{"compound": "Be₃HgSe₄", "space_group": "P-43m", "method": "DFT (PBEsol)", "V/N [Å³ per atom]": 19.6}
{"compound": "HfO₈Pb₃", "space_group": "Immm", "method": "PBEsol0", "theoretical band gap [eV]": 2.28}
{"compound": "LuO₈V₂Y", "space_group": "I-4m2", "method": "r2SCAN+D3(BJ)-ATM", "formation energy [eV atom⁻¹]": -3.29}
{"compound": "ordered Cs₁.₅Na₀.₅Mo₀.₅W₀.₅O₄", "space_group": "P3m1", "system": "(0001) plane strained biaxially by +1%, remaining dimensions unchanged", "method": "RS-DDH", "theoretical lowest direct band-gap energy E_dir [eV]": 7.996}
{"compound": "ordered SrSe₀.₂₅Te₀.₇₅", "space_group": "Cmmm", "method": "r2SCAN meta-GGA", "B_0 [GPa]": 37}
{"compound": "N₃WY", "space_group": "Pmc2₁", "method": "DFT (PBEsol)", "V/N [Å³ per atom]": 12.7}
{"compound": "NaMg2AlSe4", "space_group": "I-42m", "method": "r2SCAN meta-GGA", "remark": "doubtful", "harmonic average of the effective mass of holes over crystal directions [m0]": 1.645}
{"compound": "ordered ZnGe₀.₅Si₀.₅N₂", "space_group": "I-42m", "system": "uniaxially strained by -3% along [001]", "method": "evGW0@r2SCAN", "theoretical band gap [eV]": 3.62}
{"compound": "Bi₂CaO₆", "space_group": "P-31m", "method": "r2SCAN meta-GGA", "C13 [GPa]": 54.43, "C33 [GPa]": 90.34, "C44 [GPa]": 42.80, "Voigt-Reuss-Hill Poisson ratio ν_VRH": 0.294, "aggregate compressional wave velocity V_P [km s⁻¹]": 4.650, "v_t (polycrystal) [km s⁻¹]": 2.513}
{"compound": "AlGe", "space_group": "Cmc2₁", "method": "DFT (PBEsol)", "formation energy [eV atom⁻¹]": 0.08}
{"compound": "Ag₃Pt₄", "space_group": "I4/mmm", "method": "DFT (PBEsol)", "lowest zone-centre optic mode frequency (negative when imaginary) [cm^-1]": 38.60}
{"compound": "polonium dioxide (PoO₂)", "space_group": "Fm-3m", "system": "+1% (001) biaxial strain", "method": "PET-MAD-S 1.6+D3(BJ) (machine-learned potential)", "strain energy per atom [meV per atom]": 3.039, "mean in-plane stress (negative in compression) [GPa]": 3.579}